According to r2SCAN, CsCl-type VRu has an elastic stiffness constant C44 of 103.8 GPa, a polycrystalline Poisson's ratio ν (Hill average) of 0.354, a longitudinal wave speed c_L in a polycrystal of 6.401 km/s, a transverse acoustic velocity v_T in polycrystalline form of 3.040 km/s and an elastic-constant Debye temperature T_D of 429.7 K.